DFT results

formula	system	functional	shortest H-Ir distance [Å]	mean Bader charge of the H solute atoms [e]	mean Voronoi volume of the H solute atoms [Å³]
H at the asymmetric 52.2° grain boundary (3 -4 0)/(2 -11 10) (Σ75) in fcc Ir	lowest arrangement found, 3.61 solute atoms per nm²	DFT-r2SCAN	1.77	-0.09	10.9